We ran SCAN on a β-TaNO(001) slab [P2₁/c, monoclinic] (5.1 Å film) and found that its IP is 7.13 eV. When a neutral Se-on-S antisite in GaIn₃Se₃S [P3m1, trigonal] (32-atom cell) is calculated with r²SCAN+D3(BJ), the average displacement of first-nearest-neighbor atoms away from the defect site is 0.030 Å and the largest displacement magnitude among host-lattice atoms is 0.039 Å. When Pb₅Se₃Te₂ [C2/m, monoclinic] is calculated with GGA-PBEsol, the closest atom–atom distance is 3.033 Å. When SiGeO4 [P21] is calculated with GGA-PBEsol, the volume per atom is 15.6 Å^3/atom. When a Pb₂GaHg₂Pt(112̄0) slab [R3̄m, rhombohedral] (7.1 Å film) is calculated with GGA-PBE (remark: doubtful), the density of electronic states g(E) within roughly 0.2 eV on either side of the Fermi level is 0.392 states/eV per atom. When Al substituting for Ge in GeFe2O4 [I41/amd] (1 in 4) is calculated with DFT-LDA, the density of electronic states g(E) within roughly 0.4 eV on either side of the Fermi level is 0.492 states/eV per atom, the spin polarization around the Fermi energy is -75.04 %, the net magnetic moment of the simulation cell (spin only) is 33 μB and the maximum site-projected spin moment is 3.596 μB. We ran GGA-PBEsol on a neutral Si interstitial in beta-tin silicon [I4₁/amd, tetragonal] (32-atom cell, from the pure elements) and found that its E_f is 1.70 eV. When P replacing S (site 2 of 7) in Ge₄S₇Se [P3m1, trigonal] (3.57% P) is calculated with DFT-LDA, the theoretical E_LUMO − E_HOMO is 0.000 eV.